The (101) surface of Zr4NiGa [P4/mcc] (8.2 Å film) was studied in r2SCAN meta-GGA, where its density of states within about 0.2 eV of the Fermi level equals 1.030 states/eV per atom.